| crystal | system | theory | remark | result |
|---|---|---|---|---|
| ring fragment cyclo[C(CH2CH3)(Si)CHCHCHCH] adsorbed on the Si-terminated CoSi2(111) facet | - | rev-vdW-DF2 | - | shortest Si(adsorbate)–Si(surface) bond length 2.46 angstrom; shortest Si–Co bond length between adsorbate and surface 2.50 angstrom; maximum C-C bond length within the adsorbate 1.53 angstrom; intra-adsorbate C–Si bond length 1.98 angstrom |
| SiI2 on Si-terminated tetragonal MoSi2(112) | - | rev-vdW-DF2 | a pose with a barely broken bond is lower; some starts fell apart, so it may be short-lived | shortest Si(adsorbate)–Si(surface) bond length 2.33 angstrom; shortest Si–Mo bond length between adsorbate and surface 2.55 angstrom; maximum I–Si bond distance in the adsorbate 2.54 angstrom |
| SiH2Br adsorbed on Si-terminated NbSi2(10-12) | - | rev-vdW-DF2 | some starts fell apart, so it may be short-lived | shortest Si(adsorbate)–Si(surface) bond length 2.48 angstrom; shortest Si–Nb bond length between adsorbate and surface 2.60 angstrom; shortest H–Nb bond length between adsorbate and surface 1.88 angstrom; maximum Si–H bond distance in the adsorbate 1.74 angstrom; intra-adsorbate Si–Br bond length 2.25 angstrom |
| SiBrCH3 on Si-terminated tetragonal WSi2(112) | - | rev-vdW-DF2 | - | shortest Si(adsorbate)–Si(surface) bond length 2.28 angstrom; shortest Si–W bond length between adsorbate and surface 2.58 angstrom; intra-adsorbate C–H bond length 1.10 angstrom; intra-adsorbate C–Si bond length 1.88 angstrom; intra-adsorbate Si–Br bond length 2.29 angstrom |
| adsorbed SiH2I on NiSi(111) (mixed Ni/Si termination, 2.6 Si/nm² preadsorbed) | slab cell with a surface area of 1.16 nm² | rev-vdW-DF2 | - | shortest Si(adsorbate)–Si(surface) bond length 2.35 angstrom; intra-adsorbate Si–H bond length 1.49 angstrom; intra-adsorbate Si–I bond length 2.48 angstrom |
| atomic Si adsorbed on Si-terminated TaSi2(10-12) | - | rev-vdW-DF2 | - | shortest Si(adsorbate)–Si(surface) bond length 2.33 angstrom; shortest Si–Ta bond length between adsorbate and surface 2.86 angstrom |
| SiH3SiH adsorbed on the Si-terminated C54 TiSi2(111) surface | - | rev-vdW-DF2 | - | shortest Si(adsorbate)–Si(surface) bond length 2.44 angstrom; shortest Si–Ti bond length between adsorbate and surface 2.59 angstrom; maximum Si–H bond distance in the adsorbate 1.50 angstrom; Si–Si bond length in the adsorbate 2.36 angstrom |
| SiHN(CH3)2 adsorbed on Si-terminated ZrSi2(021) (axes c < a < b) | - | rev-vdW-DF2 | - | shortest Si(adsorbate)–Si(surface) bond length 2.34 angstrom; shortest Si–Zr bond length between adsorbate and surface 2.85 angstrom; shortest H–Zr bond length between adsorbate and surface 2.09 angstrom; intra-adsorbate C–N bond length 1.46 angstrom; intra-adsorbate N–Si bond length 1.72 angstrom; intra-adsorbate Si–H bond length 1.60 angstrom |
| SiFI adsorbed at the (011) face of PtSi with Si termination (axis convention b < a < c) | - | rev-vdW-DF2 | - | shortest Si(adsorbate)–Si(surface) bond length 2.44 angstrom; shortest Si–Pt bond length between adsorbate and surface 2.46 angstrom; intra-adsorbate F–Si bond length 1.62 angstrom; intra-adsorbate Si–I bond length 2.52 angstrom |
| SiCl2 on mono-H-terminated Si(100)-(2×1), both dimer atoms carrying one H each | molecular adsorption, coverage 0.85 nm⁻² | r2SCAN+rVV10 | at best metastable, as a reacted form is lower in r2SCAN+rVV10 | shortest bond length between adsorbate Si and surface Si 2.89 angstrom; largest change in Si–Cl bond distance upon adsorption 0.022 angstrom |
| SiBr adsorbed on Si-terminated Mo3Si(110) | - | rev-vdW-DF2 | - | shortest Si(adsorbate)–Si(surface) bond length 2.49 angstrom; shortest Si–Mo bond length between adsorbate and surface 2.50 angstrom; intra-adsorbate Si–Br bond length 2.24 angstrom |
| SiI adsorbate on the Si termination of TiSi(210) (axis convention b < c < a) | - | rev-vdW-DF2 | - | shortest Si(adsorbate)–Si(surface) bond length 2.47 angstrom; shortest Si–Ti bond length between adsorbate and surface 2.52 angstrom; shortest I–Ti bond length between adsorbate and surface 2.85 angstrom; intra-adsorbate Si–I bond length 2.74 angstrom |
| SiH2CH3 adsorbate on the Si termination of HfSi(210) (axis convention b < c < a) | - | rev-vdW-DF2 | - | shortest Si(adsorbate)–Si(surface) bond length 2.35 angstrom; shortest Si–Hf bond length between adsorbate and surface 2.76 angstrom; shortest H–Hf bond length between adsorbate and surface 2.07 angstrom; intra-adsorbate C–H bond length 1.10 angstrom; intra-adsorbate C–Si bond length 1.88 angstrom; maximum Si–H bond distance in the adsorbate 1.59 angstrom |
| SiCl* on Si-precovered Rh(211), 23.4 Si nm⁻² | slab cell with a surface area of 1.07 nm² | rev-vdW-DF2 | the surface itself rearranges; the layer rearranges into a lower form than its reference; an adsorbed state may be short-lived | shortest Si(adsorbate)–Si(surface) bond length 2.32 angstrom; shortest Si–Rh bond length between adsorbate and surface 3.02 angstrom; intra-adsorbate Si–Cl bond length 2.09 angstrom |
| SiH2F adsorbed on Si-terminated NiSi2(111) | - | rev-vdW-DF2 | - | shortest Si(adsorbate)–Si(surface) bond length 2.34 angstrom; intra-adsorbate F–Si bond length 1.62 angstrom; intra-adsorbate Si–H bond length 1.50 angstrom |